Task: estimate the r²SCAN result for Pd6InBi2 (No. 189).
Answer: calculated bandgap energy 0.00 eV

Q: What does r²SCAN+SOC give for the (001) surface of SnGe2 (I41/amd) (9.0 Å film, hydrogen-capped)?
A: The calculated bandgap energy is 0.69 eV.

Task: estimate the HSE06 result for the (001) surface of YNi4Sn6 (I-42m) (4.6 Å film).
Answer: calculated bandgap energy 0.00 eV

Task: estimate the r²SCAN+D3(BJ) result for a two-dimensional (2D) nanosheet of TiS2I2 (No. 12) (1-layer slab).
Answer: calculated bandgap energy 1.02 eV